TaNbW2Mo2 (Amm2) (under uniaxial strain of +2% in the [010] direction, other dimensions fixed) was studied in DFT (PBEsol), where its average nearest-neighbor distance equals 2.718 Å, its shortest bond length from Ta to its first coordination sphere equals 2.777 Å and its maximum distance from Ta to its first-shell neighbors equals 2.799 Å.
Y3Au4 (R-3) (at the lattice parameters of Y3Pd4) was studied in DFT (r2SCAN), where its average nearest-neighbor distance equals 2.844 Å and its average distance from the Au site to its first coordination shell equals 3.069 Å.
Within DFT (PBEsol), TiRuO4 (Cmmm) (+3.6% shear strain between [001] and [010]) is found to have an average nearest-neighbor distance of 1.949 Å, a shortest bond length from Ti to its first coordination sphere of 1.956 Å and a maximum distance from Ti to its first-shell neighbors of 1.989 Å.
Within DFT (r2SCAN), ZrSiCSn (Pmm2) (at the lattice parameters of GeSiCSn) is found to have an average nearest-neighbor distance of 2.098 Å and a mean distance d_avg of the 2 nearest atoms from the Zr site of 2.544 Å.
Within DFT-LDA, Ga4AlP2Sb3 (R3m) (at the lattice parameters of Ga4AlP2As3) is found to have an average nearest-neighbor distance of 2.344 Å and a mean distance d_avg of the 4 nearest atoms from the Sb site of 2.463 Å.
Within DFT (PBEsol), Ti2ZrSnO8 (I-4) (+2.4% uniaxial strain along [001], other dimensions held) is found to have an average nearest-neighbor distance of 1.896 Å, a shortest bond length from Ti to its first coordination sphere of 1.845 Å and a maximum distance from Ti to its first-shell neighbors of 1.865 Å.
Within DFT (PBE), Ru5GeSi2 (P2/m) ((100)-plane biaxial strain: -3%, cell clamped out of plane) is found to have an average nearest-neighbor distance of 2.399 Å, a shortest bond length from Ru to its first coordination sphere of 2.321 Å and a maximum distance from Ru to its first-shell neighbors of 2.925 Å.
Within DFT (PBEsol), a sheet of TaSnTe4 is found to have an average nearest-neighbor distance of 2.833 Å, a thickness d from the bottommost to the topmost atom of 4.010 Å, a cell length a of 3.723 Å, a b-axis length of 13.85 Å and a mean distance d_avg of the 3 nearest atoms from the Te site of 2.864 Å.
Sc3AlN4 (Cm) (on the lattice of Ga3AlN4) was studied in DFT (PBEsol), where its average nearest-neighbor distance equals 1.897 Å and its mean distance d_avg of the 4 nearest atoms from the Sc site equals 1.988 Å.
Co9PtNi2 (P4/mmm) ((001)-plane biaxial strain: +4.5%, cell clamped out of plane) was studied in DFT (PBEsol), where its average nearest-neighbor distance equals 2.514 Å, its shortest bond length from Ni to its first coordination sphere equals 2.497 Å and its maximum distance from Ni to its first-shell neighbors equals 2.601 Å.
Within DFT-LDA, a freestanding sheet of Nb2CS2 (uniaxial strain εxx = +2%, x ∥ shortest lattice vector) is found to have an average nearest-neighbor distance of 2.307 Å, a thickness d from the bottommost to the topmost atom of 5.585 Å, a shortest bond length from S to its first coordination sphere of 2.471 Å, a maximum distance from S to its first-shell neighbors of 2.480 Å and an in-plane strain perpendicular to the loading direction of -0.446 %.
A sheet of ZrTiTe4 (+3% biaxial strain in its plane) was studied in DFT (PBEsol), where its average nearest-neighbor distance equals 2.800 Å, its thickness d from the bottommost to the topmost atom equals 3.505 Å, its shortest bond length from Te to its first coordination sphere equals 2.781 Å and its maximum distance from Te to its first-shell neighbors equals 2.876 Å.
A freestanding sheet of HfZrSn2Te8 (-1.5% in-plane biaxial strain) was studied in DFT (r2SCAN), where its average nearest-neighbor distance equals 2.892 Å, its thickness d from the bottommost to the topmost atom equals 3.664 Å, its shortest bond length from Hf to its first coordination sphere equals 2.849 Å and its maximum distance from Hf to its first-shell neighbors equals 2.924 Å.
TiHf2NbSi4 (Pmmm) (+2.4% shear strain between [010] and [001]) was studied in DFT (PBEsol), where its average nearest-neighbor distance equals 2.620 Å, its shortest bond length from Ti to its first coordination sphere equals 2.578 Å and its maximum distance from Ti to its first-shell neighbors equals 2.578 Å.
RhIrO4 (Cmmm) (applied [100]–[001] shear of +3.38%) was studied in DFT (r2SCAN), where its average nearest-neighbor distance equals 1.957 Å, its shortest bond length from O to its first coordination sphere equals 1.939 Å and its maximum distance from O to its first-shell neighbors equals 2.009 Å.
C40 CrSi2 (under uniaxial strain of +2.4% in the [0001] direction, other dimensions fixed) was studied in DFT (r2SCAN), where its average nearest-neighbor distance equals 2.496 Å, its shortest bond length from Si to its first coordination sphere equals 2.495 Å and its maximum distance from Si to its first-shell neighbors equals 2.526 Å.
Ba2AlTaO6 (P4/mmm) (at the lattice parameters of Ba2FeTaO6) was studied in DFT (PBEsol), where its average nearest-neighbor distance equals 2.140 Å and its mean distance d_avg of the 6 nearest atoms from the Al site equals 2.041 Å.
WMoSe3Te (P3m1) (-2.4% uniaxial strain along [0001], other dimensions held) was studied in PBE+D3(BJ), where its average nearest-neighbor distance equals 2.562 Å, its shortest bond length from Mo to its first coordination sphere equals 2.523 Å and its maximum distance from Mo to its first-shell neighbors equals 2.697 Å.
Within DFT (PBEsol), a sheet of MoS2 (on the lattice of MoSe2) is found to have an average nearest-neighbor distance of 2.423 Å, a thickness d from the bottommost to the topmost atom of 3.037 Å and a mean distance d_avg of the 3 nearest atoms from the S site of 2.423 Å.
Within DFT (PBEsol), YScSi2O7 (C2) (+1.6% biaxial strain in the (100) plane, other dimensions held) is found to have an average nearest-neighbor distance of 1.749 Å, a shortest bond length from Si to its first coordination sphere of 1.652 Å and a maximum distance from Si to its first-shell neighbors of 1.659 Å.
MgSnO2I2 (Pmm2) (at the lattice parameters of MgGeO2I2) was studied in PBE+D3(BJ), where its average nearest-neighbor distance equals 2.305 Å and its mean distance d_avg of the 4 nearest atoms from the Sn site equals 2.088 Å.
BaSr2O3 (P-3m1) (under uniaxial strain of -3% in the [0001] direction, other dimensions fixed) was studied in DFT (PBEsol), where its average nearest-neighbor distance equals 2.583 Å, its shortest bond length from Ba to its first coordination sphere equals 2.672 Å and its maximum distance from Ba to its first-shell neighbors equals 2.672 Å.
Na2Cu4S3 (C2/m) ((010)-plane biaxial strain: +2.4%, cell clamped out of plane) was studied in DFT (r2SCAN), where its average nearest-neighbor distance equals 2.431 Å, its shortest bond length from Cu to its first coordination sphere equals 2.265 Å and its maximum distance from Cu to its first-shell neighbors equals 2.809 Å.
SnSi3O8 (Cmmm) (-2.4% uniaxial strain along [001], other dimensions held) was studied in DFT-LDA, where its average nearest-neighbor distance equals 1.781 Å, its shortest bond length from Sn to its first coordination sphere equals 1.955 Å and its maximum distance from Sn to its first-shell neighbors equals 1.998 Å.